We ran RPBE ΔSCF on r²SCAN+rVV10 geometries on a surface Cu atom (bonded to 8 Cu, and to Cl of the adsorbate; 0.1 Å above the adsorbate-free surface's top heavy atom; one of 2 alike) beside intact adsorbed BCl3 on clean (100) surface of copper (areal coverage of 0.99 per square nanometer) (remark: its lab check passed, but had no case like this) and found that its Cu 2p3/2 binding energy (referenced to the Fermi level, calibrated to one measured line) is 932.51 eV and its Cu 2p3/2 binding energy shift relative to the substrate peak is -0.30 eV.